Simulation summary

| Formula | Space group | Case | Functional | DOS within ~0.4 eV of EF [states/eV per atom] |
|---|---|---|---|---|
| L12 Ni3Sn | Pm-3m | Ca_Ni defect, x_Ca = 4.17% | DFT-HSE06 | 0.309 |